Crystal; Space group; Functional; V/N [A^3/atom]
Li2CsAsBr6; R-3; DFT-PBEsol; 33
InNiRuZr; F-43m; DFT-r2SCAN; 16